First-principles data

Q: What does DFT (PBEsol) give for a Ba atom occupying an Al lattice site (Ba_Al) in wurtzite AlN (space group P63mc, No. 186) (q = -1) (remark: from a small supercell, whose images affect the defect strongly)?
A: The Ba self-force constant along the softest principal axis is 15.3 eV/Å², the Ba self-force constant in the principal direction of intermediate stiffness is 15.3 eV/Å² and the maximum principal value of the onsite force-constant tensor Φ_ii of the barium atom is 17.1 eV/Å².

Q: What does r2SCAN meta-GGA give for a Ba atom occupying a C lattice site (Ba_C) in 3C-CSi (q = +4)?
A: The diagonal element of the isotropic on-site force-constant matrix of Ba is 9.6 eV/Å².